[r2SCAN+U] monoclinic Cs2NaMnF6 in C2/m, #12, (001) face, a half layer of Na termination above Cs, from the bulk band edges: ionization potential = 4.39 eV
[r2SCAN] tetragonal Sr5Cu2O8 in I4/mmm, #139, (110) face, a half layer of Sr termination above 4 O (remark: The ionisation energy lies outside the usual range, so it may be wrong): empty surface states below conduction bottom = 0.30 eV, tensile surface stress averaged over directions = -0.6 N/m